{"formula": "trigonal Y3Sb2Se (11-20) surface", "sg": "P-3m1", "case": "slab thickness = 8.5 Å", "xc": "N12", "remark": "doubtful: it includes the strain energy of another functional's geometry", "surface energy γ [J m-2]": 1.0}
{"formula": "orthorhombic Zr3AlC", "sg": "Cmcm", "case": "hafnium incorporated on the zirconium sublattice (Hf(Zr)) (15-fold site), 1 out of 18", "xc": "hybrid DFT (HSE06)", "mean density of states in a window of roughly ±0.4 eV centred on E_F [states/eV per atom]": 0.491}